Computed values

[hybrid DFT (HSE06)] m-hafnium dioxide, Sc(Hf)-N(O), charge +1, spin 1/2, on the O site with 3 Hf at a mean 2.08 Å, about C1 symmetry, nucleus: Hf with 7 O at 2.07 to 2.26 Å, 3.1 Å from the atom with the most spin: net spin within the atom's Voronoi cell = 0.006 electrons, p contribution to the site's PAW-sphere spin magnetisation = 0.001 electrons, integrated d spin density inside the atomic PAW sphere = 0.005 electrons